According to r²SCAN+U, NaTlRhMo₂O₃(PO₄)₃ (No. 1) has a largest atomic moment of 0.82 μB, a magnetisation of 0.08 T and a lead of parallel spins over the best other order of 25 meV per magnetic atom.
At the HSE06 level, Na₂WTcO₆ (No. 14) shows a largest atomic moment of 1.60 μB, a magnetisation of 0.00 T and a lead of parallel spins over the best other order of -118 meV per magnetic atom.
At the r²SCAN level, CoZn₂In (No. 47) shows a largest atomic moment of 1.42 μB, a magnetisation of 0.00 T, a size of the spin polarisation at Fermi level of 0.00 % and a lead of parallel spins over the best other order of -17 meV per magnetic atom.
At the r²SCAN+rVV10 level, Cu2O(NO3)F (Fdd2) shows a largest atomic moment of 0.64 μB, a magnetisation of 0.00 T and a lead of parallel spins over the best other order of -4 meV per magnetic atom.